Relaxed structures from a DFT study of these cases:
- interstitial C in Re (P63/mmc)
- a neutral Re vacancy in Re (P63/mmc)
- C trapped at a vacancy in Re (P63/mmc)
- C migration by the interstitial mechanism in Re (P63/mmc)

They can include metastable forms, forms that only their symmetry keeps from distorting, and reference structures, such as a clean host or a free molecule. Many lattices were held, and may come from another functional. Learned potentials proposed many of the starting structures, and made any amorphous part.

A supercell (1 C and 96 Re atoms), relaxed in r2SCAN:
97
Lattice="11.0599 0 0 -5.53 9.5782 0 0 0 13.4224" pbc="T T T"
Re -0.02 1.608 1.109
Re 5.546 1.61 1.106
Re 8.293 1.599 1.116
Re 2.764 1.689 1.081
Re -1.386 3.991 1.115
Re 1.372 4.002 1.116
Re 4.154 4.003 1.114
Re 6.913 3.99 1.119
Re -2.768 6.365 1.106
Re 0.003 6.371 1.115
Re 2.763 6.386 1.114
Re 5.523 6.374 1.114
Re -4.228 8.735 1.082
Re -1.309 8.737 1.083
Re 1.396 8.785 1.115
Re 4.132 8.783 1.116
C 2.765 0 2.238
Re 1.307 0.841 3.392
Re 4.228 0.844 3.393
Re 6.927 0.795 3.358
Re 9.664 0.793 3.359
Re -0.003 3.207 3.359
Re 2.768 3.214 3.368
Re 5.536 3.204 3.36
Re 8.296 3.192 3.36
Re -1.372 5.577 3.358
Re 1.385 5.587 3.359
Re 4.146 5.588 3.356
Re 6.905 5.577 3.36
Re -2.764 7.89 3.393
Re 0.019 7.971 3.365
Re 2.767 7.98 3.359
Re 5.513 7.969 3.368
Re -0.013 1.604 5.61
Re 2.762 1.612 5.586
Re 5.537 1.604 5.611
Re 8.293 1.597 5.595
Re -1.384 3.992 5.595
Re 1.377 3.993 5.595
Re 4.148 3.993 5.595
Re 6.913 3.99 5.595
Re -2.768 6.375 5.611
Re -0.003 6.383 5.593
Re 2.763 6.387 5.594
Re 5.528 6.384 5.595
Re -4.163 8.775 5.586
Re -1.374 8.775 5.589
Re 1.383 8.783 5.593
Re 4.143 8.784 5.595
Re 1.385 0.797 7.839
Re 4.149 0.8 7.838
Re 6.917 0.798 7.838
Re 9.676 0.799 7.838
Re -0.001 3.193 7.838
Re 2.765 3.19 7.83
Re 5.531 3.195 7.836
Re 8.294 3.193 7.839
Re -1.38 5.584 7.838
Re 1.381 5.587 7.825
Re 4.145 5.588 7.825
Re 6.911 5.585 7.836
Re -2.766 7.979 7.838
Re -0.004 7.984 7.83
Re 2.765 7.983 7.825
Re 5.532 7.983 7.83
Re 0.004 1.594 10.068
Re 2.765 1.599 10.059
Re 5.527 1.596 10.067
Re 8.294 1.595 10.072
Re -1.382 3.992 10.072
Re 1.38 3.995 10.059
Re 4.148 3.993 10.062
Re 6.914 3.99 10.072
Re -2.766 6.388 10.067
Re 0 6.385 10.06
Re 2.765 6.386 10.058
Re 5.528 6.384 10.061
Re -4.149 8.778 10.059
Re -1.385 8.782 10.059
Re 1.383 8.78 10.06
Re 4.143 8.781 10.059
Re 1.373 0.803 12.309
Re 4.162 0.804 12.312
Re 6.916 0.795 12.303
Re 9.676 0.795 12.304
Re 0.002 3.195 12.305
Re 2.768 3.204 12.286
Re 5.531 3.195 12.303
Re 8.296 3.192 12.304
Re -1.378 5.586 12.303
Re 1.384 5.587 12.302
Re 4.146 5.588 12.302
Re 6.911 5.585 12.303
Re -2.763 7.966 12.312
Re 0.012 7.975 12.288
Re 2.766 7.981 12.302
Re 5.522 7.974 12.286

A supercell (1 C and 95 Re atoms), relaxed in r2SCAN:
96
Lattice="11.0599 0 0 -5.53 9.5782 0 0 0 13.4224" pbc="T T T"
C 0.001 0.161 0.117
Re 2.78 1.586 1.141
Re 5.527 1.604 1.119
Re 8.274 1.584 1.14
Re -1.345 3.979 1.123
Re 1.342 3.983 1.123
Re 4.159 3.999 1.115
Re 6.902 3.998 1.117
Re -2.759 6.372 1.122
Re -0.001 6.386 1.122
Re 2.757 6.372 1.123
Re 5.527 6.369 1.123
Re -1.367 8.779 1.119
Re 1.365 8.779 1.118
Re -4.099 8.769 1.163
Re 4.098 8.769 1.163
Re 0.002 3.14 3.297
Re 2.77 3.187 3.347
Re 5.533 7.958 3.336
Re 1.352 0.817 3.355
Re 4.156 0.79 3.352
Re 6.9 0.794 3.352
Re 9.708 0.818 3.353
Re 5.529 3.2 3.355
Re 8.29 3.186 3.351
Re -1.383 5.578 3.356
Re 1.38 5.58 3.358
Re 4.145 5.579 3.353
Re 6.913 5.577 3.352
Re -2.749 7.968 3.368
Re 0.001 7.97 3.358
Re 2.752 7.972 3.367
Re 2.759 1.598 5.554
Re 5.529 1.592 5.586
Re 8.304 1.595 5.554
Re -1.374 3.983 5.558
Re 1.374 3.984 5.557
Re 4.146 3.99 5.602
Re 6.916 3.99 5.602
Re -2.763 6.385 5.597
Re 0 6.385 5.606
Re 2.762 6.386 5.597
Re 5.53 6.388 5.605
Re -4.148 8.789 5.567
Re -1.382 8.778 5.601
Re 1.382 8.779 5.603
Re 4.151 8.785 5.566
Re 0.002 1.601 5.709
Re 1.393 0.792 7.82
Re 4.152 0.801 7.821
Re 6.91 0.803 7.82
Re 9.671 0.786 7.817
Re 0 3.201 7.845
Re 2.762 3.193 7.815
Re 5.53 3.196 7.824
Re 8.3 3.192 7.815
Re -1.388 5.581 7.827
Re 1.387 5.583 7.826
Re 4.148 5.59 7.828
Re 6.913 5.588 7.827
Re -2.771 7.982 7.823
Re -0.002 7.982 7.836
Re 2.768 7.981 7.822
Re 5.529 7.987 7.818
Re -0.002 1.602 10.006
Re 2.774 1.615 10.069
Re 5.529 1.599 10.066
Re 8.285 1.613 10.07
Re -1.377 3.994 10.103
Re 1.379 3.995 10.101
Re 4.147 3.996 10.055
Re 6.915 3.996 10.055
Re -2.76 6.388 10.072
Re -0.001 6.388 10.062
Re 2.758 6.39 10.07
Re 5.528 6.39 10.062
Re -4.134 8.783 10.099
Re -1.38 8.787 10.064
Re 1.385 8.787 10.06
Re 4.137 8.784 10.101
Re 1.419 0.825 12.266
Re 4.161 0.796 12.302
Re 6.898 0.796 12.298
Re 9.642 0.83 12.274
Re 0.004 3.213 12.309
Re 2.764 3.181 12.318
Re 5.529 3.2 12.299
Re 8.298 3.182 12.315
Re -1.383 5.591 12.304
Re 1.384 5.591 12.302
Re 4.142 5.58 12.295
Re 6.917 5.578 12.299
Re 5.53 7.939 12.281
Re -2.753 7.977 12.304
Re 0.001 7.977 12.291
Re 2.755 7.979 12.301
